Calculated properties

At the PET-OMAD-S (machine-learned potential) level, Zn2SiSeS3 (P1) shows a formation energy per atom of -0.7 eV per atom.
According to DFT (PBEsol), K3F2Cl (P-3m1) has a volume of 22 Å3/atom.
According to DFT (PBEsol), CHf2N3Ti2 (P4mm) has a density of states within about 0.2 eV of the Fermi energy of 0.322 states/eV per atom, a GH of 179.1 GPa, a Young's modulus (Voigt–Reuss–Hill average) of 438.3 GPa, a single-crystal elastic constant C11 of 515.0 GPa, a single-crystal elastic constant C12 of 206.8 GPa and a single-crystal elastic constant C13 of 106.9 GPa.
According to DD-RSH-CAM, Ge3O4 (P21/c) (+1.5% uniaxial strain along [001], other dimensions held) has a computed min. direct gap of 3.940 eV.